Calculated properties

crystal; case; method; remark; ⁴⁷Ti principal hyperfine coupling constant (smallest in magnitude) [MHz]; principal value of A(⁴⁷Ti) with the second-largest magnitude [MHz]; principal titanium-47 hyperfine parameter of greatest magnitude [MHz]; core-polarization contribution to the ⁴⁷Ti isotropic hyperfine coupling [MHz]
4H-SiC; titanium-hydrogen pair (Ti_Si–H_i), 4H polytype, charge 0, spin 1/2, on the quasi-cubic site of Si, about Cs symmetry, nucleus: Ti with 1 H at 1.78 Å and 5 C at 1.98 to 2.55 Å, part of the defect and with the most spin; HSE06 hybrid DFT; "transition-metal guests' couplings missed their lab check; this charge is never the stable one; much of the isotropic part may be the PAW potential's error; the orbital term is left out, and may be large"; 24.0; 24.6; 62.5; 45.6